DFT results

[DFT (r2SCAN)] Ag3 Te2 [P2], In atom occupying an Ag lattice site (In_Ag) (10-fold site), 1 in 18: unit cell dimension a = 4.408 Å, length of lattice vector b = 6.599 Å, unit-cell parameter c = 4.442 Å, avg. dopant–NN distance (10 neighbors) = 3.217 Å, lattice volume change on a per-atom basis = 2.976 %
[r2SCAN+SOC] Y5SiSe4 [I4/m] (remark: doubtful: it includes the strain energy of another functional's geometry): heat of formation = -1.9 eV per atom
[HISS] (101)-oriented Ag4 Mg1 Pd5 surface [P4/mmm], 9.3 Å film: mean density of states in a window of roughly ±0.2 eV centred on EF = 0.187 states/eV per atom
[r2SCAN+rVV10] Mo2 S8 Ta1 Zr1 [P-6m2], neutral Mo vacancy (V_Mo), 36-atom cell: mean density of states in a window of roughly ±0.4 eV centred on EF = 0.306 states/eV per atom
[hybrid DFT (HSE06)] Cu1 In1 Pd1 Rh1 [F-43m]: mean density of states in a window of roughly ±0.4 eV centred on EF = 0.185 states/eV per atom, shear modulus (VRH average) = 61.91 GPa, Young's modulus (Voigt–Reuss–Hill average) = 164.7 GPa, elastic stiffness coefficient c11 = 208.7 GPa, elastic stiffness coefficient c12 = 138.2 GPa, elastic stiffness coefficient c44 = 90.21 GPa
[DFT (r2SCAN)] Sn4Ge3Si9 [Pm], neutral Ge vacancy (next to 2 Ge, 1 Si and 1 Sn), 32-atom cell, from the pure elements (remark: doubtful): energy of formation = 1.9 eV
[DFT (r2SCAN)] Ti2ZnGe3, (110) film, about 8 Å thick (on the ordered crystal's own axes), with Mn for the outermost Ti: computed Eg = 0.0 eV
[DFT (r2SCAN)] L12 TaCo3 [Pm-3m], Cu atom occupying a Ta lattice site (Cu_Ta), 1 in 8: unit cell dimension a = 3.610 Å, avg. dopant–NN distance (12 neighbors) = 2.486 Å, lattice volume change on a per-atom basis = 0.840 %